DFT results

Compound & Symmetry & Case & experiment & Theory & Result \\
\hline
MgBe3SiC3 & P21/m & - & - & DD-RSH-CAM & calculated band gap 2.6 eV \\
CsSnCl3 & P63mc & - & CsSnCl3 (phase not stated): optical gap = 2.88 eV (optical transmission) & DFT (PBE) & calculated band gap 3.5 eV \\
P₃RbZn₄ & P4/mmm & - & - & DFT (r2SCAN) & density 4.43 g/cm³; energy above competing phases -19 meV/atom; cohesive energy 2.50 eV/atom \\
AlBaSi & P6̄m2 & - & - & DFT (PBE) & density 3.83 g/cm³; energy above competing phases -29 meV/atom; cohesive energy 3.69 eV/atom; states at Fermi level 0.53 per eV per atom \\
NiFe2O4 & P-1 & transition: Néel & - & r2SCAN linear response & mean-field Néel temperature by linear response 1014 K \\
Nb5Cu4Si4 & I4/m & - & - & DFT (r2SCAN) & density 7.42 g/cm³; energy above competing phases -13 meV/atom; cohesive energy 5.65 eV/atom; states at Fermi level 0.28 per eV per atom \\
CaN₂Zr₂ & P3̄m1 & - & - & DFT (r2SCAN) & volume 16 Å³ per atom \\
Cs₆Fe₄O₉ & C2 & - & - & r2SCAN+rVV10 & density 5.00 g/cm³; energy above competing phases 13 meV/atom; cohesive energy 4.38 eV/atom \\
wurtzite-stannite CdGeLi₂S₄ & - & - & - & DD-r2SCANH with spin-orbit coupling & excess of the least direct gap over the band gap by DD-r2SCANH 0.00 eV \\
ClO₃Sr₂V & P4/nmm & - & - & r2SCAN+rVV10 & magnetic moment 0.0 μB per atom \\
Hf3Ni2Ru3B2 & Pbam & - & - & DFT (r2SCAN) & formation energy -0.7 eV per atom \\
CsInTe2 & I4/mcm & - & - & r2SCAN+rVV10 & density 5.38 g/cm³; energy above competing phases -72 meV/atom; cohesive energy 3.03 eV/atom \\
Ti2Fe3Al2 & P6/mmm & - & - & DFT (PBE) & formation energy -0.3 eV per atom \\
BaLa₂O₄ & Pnma & - & - & r2SCAN+rVV10 & magnetic moment 0.0 μB per atom \\
Br₆ReV & R3 & - & - & r2SCAN with spin-orbit coupling in second variation & orbital moment of the most magnetic atom in r2SCAN -0.027 μB \\
Cl₆OsRb & C2/c & - & - & r2SCAN+rVV10 & volume 26 Å³ per atom \\
IIn & Cmcm & - & - & DD-r2SCANH with spin-orbit coupling & calculated band gap 1.9 eV \\
SrCa2PbO & Pmma & - & - & DFT (r2SCAN) & shear modulus 45 GPa; Young's modulus 105 GPa \\
matlockite-type BaFI & P4/nmm & - & - & an optimally tuned hybrid (PBE-based) & tuned share of exact exchange at short range 47.1 %; spread of the Wannier function that it's tuned on 3.02 Å² \\
SrPtP & P-6m2 & - & - & DFT (r2SCAN) & magnetic moment 0.0 μB per atom \\
MgMn₄O₅ & I4̄m2 & - & - & DFT (PBE) & volume 13 Å³ per atom \\
HgPt2I6 & P-1 & - & - & hybrid DFT (HSE06) & calculated band gap 1.9 eV \\
Rb2SeBr6 & Fm-3m & - & - & r2SCAN+rVV10 & formation energy -1.1 eV per atom \\
ordered PbTe₀.₅S₀.₅ & R3̄m & - & - & DFT (PBE) & formation energy -0.5 eV per atom \\